{"formula": "P replacing Mo at the (114)[1-10] STGB in C11b MoSi2", "case": "substituting for Mo 2.2 Å from the boundary plane, one solute atom per 0.81 nm²", "xc": "r²SCAN", "remark": "not checked against measurements", "segregation energy from a substitutional site in bulk MoSi2 (negative if bound) [eV]": -2.55}